Simulation summary

compound	method	remark	theoretical insulator gap [eV]
a-LuPO4/4H-SiC insulator-semiconductor interface	dielectric-dependent PBE0	a learned potential made the glass	8.112
amorphous HfSiO4 on Si3Ge	dielectric-dependent PBE0	a learned potential made the glass; this method failed its lab check	7.560
a-Sr0.8Si0.2O1.2/1L-MoS2 insulator-semiconductor interface	dielectric-dependent PBE0	a learned potential made the glass; this method failed its lab check	5.088
a-La0.6Zr0.4O1.7/GaN insulator-semiconductor interface	dielectric-dependent PBE0	a learned potential made the glass	5.548
amorphous Nb0.9Dy0.1O1.75N0.44 on 4H-SiC	dielectric-dependent PBE0	a learned potential made the glass; 4f levels left out	3.781
a-Si0.9B0.1O1.95/1L-WSe2 insulator-semiconductor interface	dielectric-dependent PBE0	a learned potential made the glass; this method failed its lab check	10.020
a-Sc0.8Y0.2O1.5/1L-MoS2 insulator-semiconductor interface	dielectric-dependent PBE0	a learned potential made the glass; this method failed its lab check	5.954
amorphous B0.6P0.4O1.9 on monolayer WSe2	dielectric-dependent PBE0	a learned potential made the glass; this method failed its lab check	9.878
amorphous Al0.9Ba0.1O1.05N0.26 on GaN	dielectric-dependent PBE0	a learned potential made the glass	5.417
a-In0.8Mg0.2O1.4/GaN insulator-semiconductor interface	dielectric-dependent PBE0	a learned potential made the glass	2.831
a-Al0.7Ga0.3O1.5/Si insulator-semiconductor interface	dielectric-dependent PBE0	a learned potential made the glass; this method failed its lab check	6.209
a-Al2Zr2O7/4H-SiC insulator-semiconductor interface	dielectric-dependent PBE0	a learned potential made the glass	6.333